{"compound": "rhombohedral CoNi3GeSi3", "space_group": "R3, No. 146", "method": "DFT (PBEsol)", "volume [Å³ per atom]": 11}
{"compound": "Ti2NbSb", "space_group": "P4/mmm", "system": "(110) surface, 4.9 Å film", "method": "r²SCAN+SOC", "density of states within about 0.2 eV of the Fermi level [states/eV per atom]": 1.041}